Computed values

Calculations on the band of the O-H stretch of weakly hydrogen-bonded OH bonded to Si (the higher in wavenumber of 2 such; 2 modes per cell) at the reacting site after the step O-H* + HfCp2Me2 → O-Hf(C5H5)2Me* + CH4 on hydroxylated α-cristobalite SiO$_{2}$(101) (single silanols, 4.9 OH/nm²) (1.6 nm² cell) with r2SCAN+rVV10 (remark: such values missed their lab check in r2SCAN+rVV10; the product may have lower forms) yield an intensity-weighted band center in the harmonic approximation of 3721 cm⁻¹ and a harmonic frequency with H replaced by D of 2710 cm⁻¹.